BiAsSe₂S(011̄8) (R3m) was studied in r2SCAN+rVV10 (remark: perhaps lowered by a distortion), where its surface energy γ equals 0.3 J m⁻².

Within r2SCAN+U+rVV10, MnZr₂Cl₆ (P3̄m1) is found to have a largest site-resolved magnetic moment of 4.43 μB, a saturation magnetization of 0.00 T and a lowest energy among non-FM spin configurations, referenced to FM of -12 meV per magnetic atom.

Ag₃BO₃-I was studied in HSE06, where its heat of formation equals -0.9 eV atom⁻¹.

LiLuF₄ (P2₁/c) was studied in HSE06, where its calculated E_gap equals 9.5 eV. As measured, LiLuF4 (scheelite, I41/a) has a band gap of 10.4 eV (single crystal).

Within r²SCAN, Al₃BS₆ (Pc) is found to have a heat of formation of -1.0 eV atom⁻¹.

pyrochlore Pb₂Ta₂O₇(111) (Fd3̄m) was studied in r²SCAN (remark: may be polar), where its surface energy γ equals 1.4 J m⁻².

Within PBEsol, BaTc₂B₂ (I4/mmm) is found to have a calculated E_gap of 0.0 eV.

K₂Mo₃ReO₁₂ (Fmmm) was studied in r²SCAN, where its heat of formation equals -2.1 eV atom⁻¹.

Within HSE06, CsNaY₃(O₂)F₉ (P6̄m2) is found to have a calculated E_gap of 6.6 eV.

Within r2SCAN with the gap of HSE06, with independent particles, AlSiS₃ (Cmc2₁) is found to have a largest principal refractive index in the long-wavelength limit of 2.60 and a Wemple–DiDomenico oscillator energy of 6.5 eV.

Within r²SCAN, YMgSi(0001) (P6₃/mmc) is found to have a surface energy γ of 1.1 J m⁻².

CaBe2As2 (P-3m1) was studied in r²SCAN, where its incompressibility equals 75 GPa.